DFT results

compound  symmetry  case  functional  result
Co$_2$Pt$_5$Zr  No. 139  (110)-layered antiferromagnetic order  GGA-PBEsol  density 16.95 g/cm³; nearest-neighbor distance averaged over all atoms 2.638 Å
BaMg2Cd3  P4/mmm  -  PET-OMat-S (machine-learned potential)  bulk elastic modulus 30 GPa
germanium carbide  No. 194  -3.6% uniaxial deformation along [0001]  vdW-DF2  volume 17.9 Å³ per atom
VTi2Si3C6  P3m1  at 8 GPa  GGA-PBEsol  density of states within about 0.4 eV of the Fermi energy 0.293 states/eV per atom